When the aqueous reaction HF + H4O4Si2 (SMILES O[Si]1(O)O[SiH2]O1) → SiF(OH)2(OSiH2OH) (1 M in pure H2O, no dissociation, no explicit solvent waters) is calculated with PBE0-D3(BJ)/SMD//B3LYP-D4 (remark: checked against only a few measurements; the continuum hydrates HF too weakly), the Gibbs energy of reaction at 25 °C is -114.9 kJ/mol.
When the aqueous reaction H2O + [SiF3(OB(OH)3)]⁻ → [B(OH)4]⁻ + SiF3(OH) (1 M in pure H2O, no dissociation, no explicit solvent waters) is calculated with LC-ωPBE-D3(BJ)/SMD//B3LYP-D4 (remark: checked against only a few measurements), the Gibbs energy of reaction at 25 °C is 26.9 kJ/mol.
When the aqueous H2O2 + Sn(OH)2(CH3)(OSn(OH)2(CH3)) reaction that gives Sn(OH)3(CH3) + Sn(OH)2(CH3)(OOH) (1 M in pure H2O, no dissociation, no explicit solvent waters) is calculated with r2SCAN-D4/SMD//B3LYP-D4 (remark: checked against only a few measurements), the Gibbs energy of reaction at 25 °C is -1.4 kJ/mol.
We ran PBE0-D3(BJ)/SMD//B3LYP-D4 on the aqueous-phase reaction between HF and SiH(GeH3)2(SiH3) forming SiF(GeH3)2(SiH3) and H2 (1 M in pure H2O, no dissociation, no explicit solvent waters) (remark: checked against only a few measurements; the continuum hydrates HF too weakly) and found that its Gibbs energy of reaction at 25 °C is -59.4 kJ/mol.
When the solution-phase reaction H3PO4 + GaCl2(NH2)(H2O) → NH3 + P(O)(OH)2(OGaCl2(H2O)) with water as the solvent (1 M in pure H2O, no dissociation, no explicit solvent waters) is calculated with DLPNO-CCSD(T)/CBS//B3LYP-D4 plus ωB97M-V/SMD solvation (remark: checked against only a few measurements), the Gibbs energy of reaction at 25 °C is 22.6 kJ/mol.
We ran LC-ωPBE-D3(BJ)/SMD//B3LYP-D4 on the aqueous reaction H3PO4 + H6O9Si3 (SMILES O[Si]1(O)O[Si](O)(O)O[Si](O)(O)O1) → Si(OH)2(OP(O)(OH)2)(OSi(OH)2(OSi(OH)3)) (1 M in pure H2O, no dissociation, no explicit solvent waters) (remark: checked against only a few measurements) and found that its Gibbs energy of reaction at 25 °C is 4.7 kJ/mol.
We ran DLPNO-CCSD(T)/CBS//B3LYP-D4 plus ωB97M-V/SMD solvation on the aqueous-phase reaction between HF and GeH(OH)2(GeH3) forming H2 and GeF(OH)2(GeH3) (1 M in pure H2O, no dissociation, no explicit solvent waters) (remark: checked against only a few measurements; the continuum hydrates HF too weakly) and found that its Gibbs energy of reaction at 25 °C is -51.0 kJ/mol.
We ran PBE0-D3(BJ)/SMD//B3LYP-D4 on the aqueous-phase reaction between NH3 and SiF(OH)2(OSiH3) forming SiF(OH)2(NH2) and SiH3(OH) (1 M in pure H2O, no dissociation, no explicit solvent waters) (remark: checked against only a few measurements) and found that its Gibbs energy of reaction at 25 °C is 42.1 kJ/mol.
We ran ωB97M-V/C-PCM//B3LYP-D4 on the aqueous-phase reaction between HF and SiH(OH)2(NHSiH3) forming SiH3(NH2) and SiHF(OH)2 (1 M in pure H2O, no dissociation, no explicit solvent waters) (remark: checked against only a few measurements) and found that its Gibbs energy of reaction at 25 °C is -74.9 kJ/mol.
We ran PBE0-D3(BJ)/SMD//B3LYP-D4 on the solution-phase reaction H3PO4 + SiF2(OH)2 → H2O + SiF2(OH)(OP(O)(OH)2) with water as the solvent (1 M in pure H2O, no dissociation, no explicit solvent waters) (remark: checked against only a few measurements) and found that its Gibbs energy of reaction at 25 °C is 21.1 kJ/mol.
When the aqueous HF + SiF2(NH2)(N(SiH3)2) reaction that gives SiF3(NH2) + SiH3(NHSiH3) (1 M in pure H2O, no dissociation, no explicit solvent waters) is calculated with ωB97M-V/C-PCM//B3LYP-D4 (remark: checked against only a few measurements), the Gibbs energy of reaction at 25 °C is -67.3 kJ/mol.
When the aqueous-phase reaction between CH3C(O)OOH and Si(OH)(AsH2)(SiH3)2 forming CH3COOH and Si(OH)(AsH2)(SiH3)(OSiH3) (1 M in pure H2O, no dissociation, no explicit solvent waters) is calculated with DLPNO-CCSD(T)/CBS//B3LYP-D4 plus ωB97M-V/SMD solvation (remark: checked against only a few measurements), the Gibbs energy of reaction at 25 °C is -531.7 kJ/mol.
We ran ωB97M-V/C-PCM//B3LYP-D4 on the aqueous HF + Nb(O)(OH)2(ONb(O)(OH)2) reaction that gives Nb(O)F(OH)2 + Nb(O)(OH)3 (1 M in pure H2O, no dissociation, no explicit solvent waters) (remark: checked against only a few measurements) and found that its Gibbs energy of reaction at 25 °C is -24.3 kJ/mol.
When the aqueous-phase reaction between CH3C(O)OOH and SiF(OH)(SiH3)2 forming CH3COOH and SiF(OH)(SiH3)(OSiH3) (1 M in pure H2O, no dissociation, no explicit solvent waters) is calculated with ωB97M-V/C-PCM//B3LYP-D4 (remark: checked against only a few measurements), the Gibbs energy of reaction at 25 °C is -551.3 kJ/mol.
When the aqueous reaction H3PO4 + Zr(OH)3(OZr(OH)3) → Zr(OH)3(OP(O)(OH)2) + Zr(OH)4 (undissociated molecules at 1 mol/L in pure water, no explicit solvent) is calculated with r2SCAN-D4/SMD//B3LYP-D4 (remark: checked against only a few measurements), the Gibbs energy of reaction at 25 °C is -15.9 kJ/mol.
We ran r2SCAN-D4/SMD//B3LYP-D4 on the aqueous-phase reaction between H2O and Ge(OH)3(OSiH3) forming SiH3(OH) and Ge(OH)4 (1 M in pure H2O, no dissociation, no explicit solvent waters) (remark: checked against only a few measurements) and found that its Gibbs energy of reaction at 25 °C is -0.8 kJ/mol.
We ran DLPNO-CCSD(T)/CBS//B3LYP-D4 plus ωB97M-V/SMD solvation on the aqueous-phase reaction between H2O2 and SiH2(GeH3)2 forming SiH2(OOH)(GeH3) and GeH4 (1 M in pure H2O, no dissociation, no explicit solvent waters) (remark: checked against only a few measurements) and found that its Gibbs energy of reaction at 25 °C is -39.7 kJ/mol.
When the reaction of Si(OH)3(OSi(OH)3) with H3PO4 in water to give Si(OH)3(OP(O)(OH)2) and Si(OH)4 (1 M in pure H2O, no dissociation, no explicit solvent waters) is calculated with LC-ωPBE-D3(BJ)/SMD//B3LYP-D4 (remark: checked against only a few measurements), the Gibbs energy of reaction at 25 °C is 7.4 kJ/mol.
We ran DLPNO-CCSD(T)/CBS//B3LYP-D4 plus ωB97M-V/SMD solvation on the aqueous-phase reaction between H2O2 and SiH(GeH3)(SiH3)2 forming H2O and SiH(GeH3)(SiH3)(OSiH3) (1 M in pure H2O, no dissociation, no explicit solvent waters) (remark: checked against only a few measurements) and found that its Gibbs energy of reaction at 25 °C is -487.8 kJ/mol.
We ran ωB97M-V/SMD//B3LYP-D4 on the aqueous-phase reaction between H2O and SiCl(OH)(OSiH3)2 forming HCl and Si(OH)2(OSiH3)2 (1 M in pure H2O, no dissociation, no explicit solvent waters) (remark: checked against only a few measurements) and found that its Gibbs energy of reaction at 25 °C is -13.1 kJ/mol and its electronic energy of reaction is 1.4 kJ/mol.
We ran PBE0-D3(BJ)/SMD//B3LYP-D4 on the aqueous-phase reaction between H2O2 and GeH2(OH)(SiH3) forming H2O and GeH(OH)2(SiH3) (1 M in pure H2O, no dissociation, no explicit solvent waters) (remark: checked against only a few measurements) and found that its Gibbs energy of reaction at 25 °C is -369.8 kJ/mol.
When the aqueous-phase reaction between SiF3(CH3) and H2O2 forming SiF3(OCH3) and H2O (1 M in pure H2O, no dissociation, no explicit solvent waters) is calculated with ωB97M-V/C-PCM//B3LYP-D4 (remark: checked against only a few measurements), the Gibbs energy of reaction at 25 °C is -309.6 kJ/mol.
When the aqueous-phase reaction between SiF(GeH3)3 and H2O forming SiF(OH)(GeH3)2 and GeH4 (1 M in pure H2O, no dissociation, no explicit solvent waters) is calculated with ωB97M-V/C-PCM//B3LYP-D4 (remark: checked against only a few measurements), the Gibbs energy of reaction at 25 °C is -93.2 kJ/mol.
We ran ωB97M-V/SMD//B3LYP-D4 on the aqueous reaction HF + H10Si5 (SMILES [SiH2]1[SiH2][SiH2][SiH2][SiH2]1) → SiH2F(SiH2SiH2SiH2SiH3) (1 M in pure H2O, no dissociation, no explicit solvent waters) (remark: checked against only a few measurements; the continuum hydrates HF too weakly) and found that its Gibbs energy of reaction at 25 °C is -85.5 kJ/mol and its electronic energy of reaction is -115.8 kJ/mol.
We ran DLPNO-CCSD(T)/CBS//B3LYP-D4 plus ωB97M-V/SMD solvation on the aqueous-phase reaction between H2O and SiH(SiH3)(OSiH3)2 forming Si(OH)(SiH3)(OSiH3)2 and H2 (1 M in pure H2O, no dissociation, no explicit solvent waters) (remark: checked against only a few measurements) and found that its Gibbs energy of reaction at 25 °C is -90.1 kJ/mol.
We ran DLPNO-CCSD(T)/CBS//B3LYP-D4 plus ωB97M-V/SMD solvation on the aqueous reaction HF + GeH(GeH3)3 → GeF(GeH3)3 + H2 (undissociated molecules at 1 mol/L in pure water, no explicit solvent) (remark: checked against only a few measurements; the continuum hydrates HF too weakly) and found that its Gibbs energy of reaction at 25 °C is -15.6 kJ/mol.
We ran LC-ωPBE-D3(BJ)/SMD//B3LYP-D4 on the aqueous-phase reaction between CH3C(O)OOH and GeH(SiH3)3 forming CH3COOH and GeH(SiH3)2(OSiH3) (1 M in pure H2O, no dissociation, no explicit solvent waters) (remark: checked against only a few measurements) and found that its Gibbs energy of reaction at 25 °C is -408.0 kJ/mol.
When the aqueous H2O2 + Si(OH)3(OGe(OH)3) reaction that gives Ge(OH)3(OOH) + Si(OH)4 (1 M in pure H2O, no dissociation, no explicit solvent waters) is calculated with PBE0-D3(BJ)/SMD//B3LYP-D4 (remark: checked against only a few measurements), the Gibbs energy of reaction at 25 °C is 17.9 kJ/mol.
We ran LC-ωPBE-D3(BJ)/SMD//B3LYP-D4 on the aqueous-phase reaction between Cl2 and GeH2(GeH3)2 forming GeH2Cl(GeH3) and GeH3Cl (1 M in pure H2O, no dissociation, no explicit solvent waters) (remark: checked against only a few measurements) and found that its Gibbs energy of reaction at 25 °C is -303.4 kJ/mol.
When the aqueous reaction SiF3(OSiF3) + H2O → SiF3(OH) + SiF3(OH) (1 M in pure H2O, no dissociation, no explicit solvent waters) is calculated with ωB97M-V/C-PCM//B3LYP-D4 (remark: checked against only a few measurements), the Gibbs energy of reaction at 25 °C is -14.5 kJ/mol.
We ran LC-ωPBE-D3(BJ)/SMD//B3LYP-D4 on the aqueous-phase reaction between HCl and GeH2(GeH3)2 forming GeH2Cl(GeH3) and GeH4 (1 M in pure H2O, no dissociation, no explicit solvent waters) (remark: checked against only a few measurements) and found that its Gibbs energy of reaction at 25 °C is -38.8 kJ/mol.
When the aqueous reaction H2O + [SiH(OH)(BH3)(SiH3)]⁻ → [Si(OH)2(BH3)(SiH3)]⁻ + H2 (undissociated molecules at 1 mol/L in pure water, no explicit solvent) is calculated with ωB97M-V/C-PCM//B3LYP-D4 (remark: checked against only a few measurements), the Gibbs energy of reaction at 25 °C is -81.4 kJ/mol.